{"compound": "SrAs2O6", "space_group": "P63/mcm", "system": "(10-11) surface, 7.9 Å film", "method": "HSE03", "E_vac − E_VBM [eV]": 8.03}
{"compound": "Co₈CrHf₃", "space_group": "#160", "system": "neutral Hf vacancy (V_Hf) (next to 12 Co, 3 Cr and 1 Hf), 36-atom cell, from the pure elements", "method": "DFT-PBEsol", "ΔE_f [eV]": 4.21}
{"compound": "LaLu₃O₄Bi₄S₈", "space_group": "#107", "method": "r²SCAN+D3(BJ)", "hole eff. mass (directional harmonic avg.) [m_0]": 0.340, "excess enthalpy over a mechanical mixture of P4/nmm LuOBiS₂ and P4/nmm LaOBiS₂ [meV per atom]": 6.148}
{"compound": "CsPH", "space_group": "#1", "system": "Rb substitutional on Cs (Rb_Cs) (10-fold site), 1 in 12", "method": "DFT-PBEsol", "substitutional energy [eV]": 0.15}
{"compound": "ordered Sn₀.₅Si₀.₅Pb₂", "space_group": "#8", "method": "DFT-r2SCAN", "average distance from Pb to its 4 nearest neighbors [Å]": 2.935}
{"compound": "CdCa₂Sb₂(0 1 0)", "space_group": "#62", "system": "9.2 Å film", "method": "DFT-HSE06", "conduction band minimum below the vacuum level [eV]": 3.21}
{"compound": "AlPt₃", "space_group": "#140", "system": "Pd substitutional on Al (Pd_Al), 1 in 8", "method": "PET-OMat-S (machine-learned potential)", "substitutional energy [eV]": 3.03}
{"compound": "Y₈CTe₃S₃", "space_group": "#166", "system": "neutral Y vacancy (V_Y) (3-fold site), 30-atom cell", "method": "DFT-PBEsol", "DOS near E_F (about ±0.4 eV) [states/eV per atom]": 0.526}
{"compound": "ordered PbS₀.₇₅Te₀.₂₅", "space_group": "#8", "system": "neutral S vacancy (V_S) (6-fold site), 32-atom cell", "method": "DFT-HSE06", "calculated largest E_g near the Fermi energy [eV]": 0.511, "calculated ε(lowest unoccupied) − ε(highest occupied) [eV]": 0.511}
{"compound": "SnAuMg₂(1 1 0)", "space_group": "#123", "system": "11.5 Å film", "method": "HSE03+SOC", "remark": "doubtful: it includes the strain energy of another functional's geometry", "surface energy [J m-2]": 0.68}
{"compound": "ordered TaW₁.₅Mo₁.₅", "space_group": "#25", "system": "neutral O at an interstitial site (Oᵢ), 32-atom cell", "method": "DFT-PBEsol", "DOS near E_F (about ±0.4 eV) [states/eV per atom]": 0.489}
{"compound": "K2TlPO4", "space_group": "Imm2", "system": "(100) surface, 5.7 Å film", "method": "r²SCAN+D4", "conduction band minimum below the vacuum level [eV]": 0.31}
{"compound": "In5As3S3", "space_group": "Pm", "system": "Cd substituting for In (next to 4 As), 1 in 15", "method": "DFT (LDA)", "remark": "doubtful: it includes the strain energy of another functional's geometry", "substitutional energy [eV]": 0.85}
{"compound": "ordered Hf₀.₅Zr₁.₅Pt₂AlBi", "space_group": "#5", "method": "DFT-PBEsol", "hole eff. mass (directional harmonic avg.) [m_0]": 1.177, "excess enthalpy over a mechanical mixture of I4̄2d Zr₂Pt₂AlBi and I4̄2d Hf₂Pt₂AlBi [meV per atom]": -0.375}
{"compound": "iridium monoboride(0 0 1)", "space_group": "#62", "system": "8.1 Å film", "method": "DFT-PBEsol", "surface energy [J m-2]": 2.63}
{"compound": "Cu₆AgNi", "space_group": "#6", "system": "neutral Cu vacancy (V_Cu) (next to 4 Ag, 6 Cu and 2 Ni), 32-atom cell", "method": "DFT-HSE06", "DOS near E_F (about ±0.4 eV) [states/eV per atom]": 0.274}